First-principles data

At the r²SCAN+U level, NbBiO4 (space group Pnc2) shows a magnetic moment per atom of 0.00 Bohr magnetons per atom.

At the PBE+U level, VMgLiF7 (space group C2221) (remark: the magnetic order is undecided) shows a magnetic moment per atom of 0.10 Bohr magnetons per atom.

According to GGA-PBE, PdCl2 (space group P-3m1) has a magnetic moment per atom of 0.00 Bohr magnetons per atom.

At the r²SCAN+rVV10 level, Ni2Mn2O8H3 (space group P1) shows a magnetic moment per atom of 0.20 Bohr magnetons per atom.

At the r²SCAN level, SnInLiO4 (space group Imma) shows a magnetic moment per atom of 0.00 Bohr magnetons per atom.

At the r²SCAN+D4 level, PSI2Cl (space group Pnma) shows a magnetic moment per atom of 0.00 Bohr magnetons per atom.

At the PBE+U level, MnMgO2 (space group C2/c) shows a magnetic moment per atom of 0.00 Bohr magnetons per atom.

At the r²SCAN+rVV10 level, CuGaGeTe4 (space group I-4) shows a magnetic moment per atom of 0.00 Bohr magnetons per atom.

At the HSE level, cubic BiLi3 (space group Fm-3m) shows a magnetic moment per atom of 0.00 Bohr magnetons per atom.

At the r²SCAN level, Ni3(BO3)2 (space group Pnnm) shows a magnetic moment per atom of 0.00 Bohr magnetons per atom.

At the r²SCAN+U level, Ti2CaBaO5 (space group P4/mmm) (remark: the magnetic order is undecided) shows a magnetic moment per atom of 0.00 Bohr magnetons per atom.

According to r²SCAN, Sr2MnMoO6 (space group R-3) has a magnetic moment per atom of 0.00 Bohr magnetons per atom.

At the r²SCAN level, W4CuGa2 (space group I4/mmm) shows a magnetic moment per atom of 0.00 Bohr magnetons per atom.

According to r²SCAN, CrLaS3 (space group Pnma) has a magnetic moment per atom of 0.00 Bohr magnetons per atom.

At the r²SCAN0 level, TiSrF6 (space group Fm-3m) shows a magnetic moment per atom of 0.00 Bohr magnetons per atom.

According to r²SCAN+U, BaFe2Si2O8 (space group P31m) has a magnetic moment per atom of 0.00 Bohr magnetons per atom.

At the r²SCAN+rVV10 level, Sc2SeS2 (space group Immm) shows a magnetic moment per atom of 0.00 Bohr magnetons per atom.

According to GGA-PBE, antiperovskite SnFe3N has a magnetic moment per atom of 1.03 Bohr magnetons per atom.

At the GGA-PBE level, Ta2CdO6 (space group P21/c) shows a magnetic moment per atom of 0.00 Bohr magnetons per atom.

At the HSE level, BPS4 (space group I222) shows a magnetic moment per atom of 0.00 Bohr magnetons per atom.

According to GGA-PBE, CaPtC2N2 (space group Cmcm) has a magnetic moment per atom of 0.00 Bohr magnetons per atom.

At the r²SCAN+rVV10 level, Bi2Sr2Ba (space group P-3m1) shows a magnetic moment per atom of 0.00 Bohr magnetons per atom.

At the rev-vdW-DF2 level, PtTe2Br6 (space group P-1) shows a magnetic moment per atom of 0.00 Bohr magnetons per atom.

At the r²SCAN+U level, Cr8CdCa3O16 (space group Pmm2) shows a magnetic moment per atom of 0.00 Bohr magnetons per atom.

According to GGA-PBE, ThTi2O6 (space group C2/m) has a magnetic moment per atom of 0.00 Bohr magnetons per atom.

At the r²SCAN level, LuRu2B2 (space group Fddd) shows a magnetic moment per atom of 0.00 Bohr magnetons per atom.

At the r²SCAN+D3 level, I (space group C2/m) shows a magnetic moment per atom of 0.00 Bohr magnetons per atom.

At the HSE level, PtNaKH4 (space group Pmmm) shows a magnetic moment per atom of 0.00 Bohr magnetons per atom.

According to r²SCAN, Be7Y2S (space group R32) has a magnetic moment per atom of 0.00 Bohr magnetons per atom.

At the r²SCAN level, Ba2ScOsO6 (space group P4/mmm) shows a magnetic moment per atom of 0.00 Bohr magnetons per atom.

At the r²SCAN level, Mn2Rh2Pd2InSn (space group R-3m) (remark: the magnetic order is undecided) shows a magnetic moment per atom of 0.00 Bohr magnetons per atom.

According to r²SCAN+rVV10, NbCuCs2Se4 (space group Fddd) has a magnetic moment per atom of 0.00 Bohr magnetons per atom.